β-Si₃N₄ (0001) facet functionalized with NH₂ at 6.0/nm² and NH at 6.0/nm², N atom (in ClH4HfN2; bonded to 2 H and Hf; one of 2 alike) of the adsorbed product of the step N-HfCl2(NH2)* + NH3 → N-HfCl(NH2)2* + HCl (earlier: HfCl4 binds at N-H and loses Cl as HCl, then NH3 replaces the grafted group's Cl with NH2, releasing HCl), coverage 0.67 per nm² by r2SCAN+rVV10 (remark: the product may have lower forms) -> N–H bond length 1.01 angstrom, N–Hf bond length 2.08 angstrom, vertical distance above the highest heavy atom of the adsorbate-free surface 1.9 angstrom
(101) surface of α-cristobalite SiO₂ with a single-silanol density of 4.9 nm⁻², N atom (in C7H15N2, which has no bond to the surface; bonded to H and 2 C; donating an H bond to O; one of 2 alike) of reacted N,N'-dimethyl-2,4-pentanediimine (enamine) (turned into C7H15N2 (with H from the slab, with no bond to the surface)), coverage 0.61 per nm² by r2SCAN+rVV10 (remark: other products may be lower) -> N–H bond length 1.05 angstrom, smallest bonded N–C distance 1.32 angstrom, largest bond length d(N–C) 1.45 angstrom, H···acceptor distance of the hydrogen bond donated to O 1.66 angstrom, vertical distance above the highest heavy atom of the adsorbate-free surface 1.4 angstrom
bare GaN (10-10) substrate, surface N atom (bonded to H and 3 Ga; level with the adsorbate-free surface's top heavy atom) beside reacted acetic acid (split into C2H3O2 (on Ga) and H (on N)), coverage 1.01 per nm² by r2SCAN+rVV10 (remark: other products may be lower) -> N–H bond length 1.02 angstrom, smallest bonded N–Ga distance 1.93 angstrom, largest bond length d(N–Ga) 1.96 angstrom
silicon (100) surface (2×1) whose dimers each carry one hydrogen atom and one OH group, with all the groups on the same side of the row, N atom (in C12H33HfN4; bonded to H, 2 C and Hf) of reacted Hf(NEtMe)4 (turned into C12H33HfN4 (with H from the slab, on O)), coverage 0.42 per nm² by r2SCAN+rVV10 (remark: other products may be lower) -> N–H bond length 1.02 angstrom, smallest bonded N–C distance 1.47 angstrom, largest bond length d(N–C) 1.48 angstrom, N–Hf bond length 2.41 angstrom, vertical distance above the highest heavy atom of the adsorbate-free surface 1.9 angstrom
amorphous Al₂O₃ with 7.2 OH groups/nm², N atom (in C12H31N4W; bonded to H, 2 C and W; donating an H bond to O) of reacted W(NtBu)2(NMe2)2 (turned into C12H31N4W (with H from the slab, on O)), coverage 0.45 per nm² by r2SCAN+rVV10 (remark: one small patch, and a learned potential made the glass; the surface is metastable, as it has a lower form; other products may be lower) -> N–H bond length 1.03 angstrom, smallest bonded N–C distance 1.47 angstrom, largest bond length d(N–C) 1.48 angstrom, N–W bond length 2.23 angstrom, H···acceptor distance of the hydrogen bond donated to O 1.81 angstrom, vertical distance above the highest heavy atom of the adsorbate-free surface 0.2 angstrom
bare AlN (10-10) substrate, surface N atom (bonded to H and 3 Al; level with the adsorbate-free surface's top heavy atom) beside reacted H2S (split into SH (on Al) and H (on N)), coverage 1.08 per nm² by r2SCAN+rVV10 (remark: other products may be lower) -> N–H bond length 1.02 angstrom, smallest bonded N–Al distance 1.89 angstrom, largest bond length d(N–Al) 1.92 angstrom
Ru(0001), with a full layer of H in fcc hollows, N atom (in C7H20NSi, which has no bond to the surface; bonded to H, 2 C and Si) of reacted SiMe3(NEt2) (turned into C7H20NSi (with H from the slab, with no bond to the surface)), coverage 0.99 per nm² by r2SCAN+rVV10 (remark: other products may be lower) -> N–H bond length 1.05 angstrom, N–C bond length 1.51 angstrom, N–Si bond length 1.88 angstrom, vertical distance above the highest heavy atom of the adsorbate-free surface 3.5 angstrom